crystal	symmetry	system	theory	remark	E_surf [J/m2]
In2CuAu3Sn3	P3m1	(11-20) surface, 9.2 Å film	r²SCAN	-	0.54
orthorhombic PdY3(100) slab	Pnma, No. 62	7.0 Å film	MACE-MPA-0 (machine-learned potential)	-	0.94
RhCo5Ni2	Pmmn	(100) surface, 6.0 Å film	HSE	doubtful: it includes the strain energy of another functional's geometry	1.55
AgGaTe2	R3m	(11-20) surface, 4.4 Å film	r²SCAN+SOC	-	0.13